Simulation summary

clean Ru(0001) surface, reaction HfI4 → HfI3* + I* at a full inhibitor layer of aniline (bound by aniline → C6H6N* + ½ H2; 1.9 per nm²), slab cell with a surface area of 1.57 nm²; r2SCAN+rVV10 (remark: an unconfirmed saddle; the inhibitors move aside, over an unknown barrier); reacting Hf-I distance at the transition state: 3.63 Å; reacting I-Ru distance at the transition state: 2.79 Å
clean Cu(111) surface, reaction HfI4 → HfI3* + I* at a full inhibitor layer of butanethiol (bound by BuSH → C4H9S* + ½ H2; 6.1 per nm²), slab cell with a surface area of 1.48 nm²; r2SCAN+rVV10 (remark: an inhibitor lifts off the surface, over an unknown barrier; an unconfirmed saddle; includes a rearrangement of the surface; the inhibitors move aside, over an unknown barrier); reacting Hf-I distance at the transition state: 3.54 Å; reacting I-Cu distance at the transition state: 3.03 Å